r2SCAN ΔSCF on r2SCAN+rVV10 geometries gives a surface Rh atom (bonded to H and 9 Rh; 0.1 Å above the adsorbate-free surface's top heavy atom) beside intact adsorbed SiMe4 on pristine rhodium (111) substrate (coverage 1.01 per nm²) (remark: its lab check passed, but had no case like this) a Rh 3d5/2 BE (vs. E<sub>F</sub>, one-point calibration to experiment) of 306.85 eV, a XPS chemical shift of Rh 3d5/2 from the substrate component of -0.37 eV, an initial-state contribution to the Rh 3d5/2 core-level shift relative to the substrate peak of -0.43 eV and a final-state relaxation term in BE(Rh 3d5/2) − BE(substrate Rh 3d5/2) of 0.06 eV.